- gas-phase dissociation Zr(tBu)(OMe)3⁺ → Zr(OMe)3 + tBu⁺: ωB97M-V//ωB97X-D3(BJ) (remark: not checked against measurements) dissociation energy D_0 2.39 eV
- gas-phase dissociation ScH(NEtMe)2⁻ → ScH(NEtMe)⁻ (rearranged) + NEtMe: ωB97M-V//ωB97X-D3(BJ) (remark: not checked against measurements) dissociation energy D_0 3.45 eV
- the gas-phase dissociation Mg(EtCp)F⁻ → Mg(EtCp)⁻ + F: ωB97M-V//ωB97X-D3(BJ) (remark: not checked against measurements) dissociation energy D_0 5.11 eV
- the gas-phase dissociation Mo(CO)4(py)⁺ → Mo(CO)3(py) + CO⁺, py: pyridine: ωB97M-V//ωB97X-D3(BJ) (remark: not checked against measurements; far from the other functionals) dissociation energy D_0 8.92 eV
- the gas-phase dissociation Mg(NH2)(NHtBu)⁻ → Mg(NHtBu) + NH2⁻: ωB97M-V//ωB97X-D3(BJ) (remark: not checked against measurements) dissociation energy D_0 3.15 eV
- the gas-phase dissociation ScCp2(SiH3)⁻ → ScCp(SiH3)⁻ + Cp: ωB97M-V//ωB97X-D3(BJ) (remark: not checked against measurements; a ground state's spin is unsure) dissociation energy D_0 4.58 eV
- gas-phase dissociation MoO2(NH2)(iPr-amd)⁻ → MoO2(iPr-amd)⁻ + NH2, iPr-amd: N,N'-diisopropylacetamidinato: ωB97M-V//ωB97X-D3(BJ) (remark: not checked against measurements) dissociation energy D_0 2.59 eV
- gas-phase dissociation Mg(EtCp)(NH2)⁻ → Mg(EtCp)⁻ + NH2: ωB97M-V//ωB97X-D3(BJ) (remark: not checked against measurements; the ion is at best metastable) dissociation energy D_0 2.41 eV
- gas-phase bond cleavage in SbH2(NiPr2)⁻ yielding SbH(NiPr2) + H⁻: ωB97M-V//ωB97X-D3(BJ) (remark: not checked against measurements; the ion is at best metastable) dissociation energy D_0 1.58 eV
- the gas-phase dissociation VO(OEt)3⁻ → V(OEt)3⁻ + O: ωB97M-V//ωB97X-D3(BJ) (remark: not checked against measurements) dissociation energy D_0 6.58 eV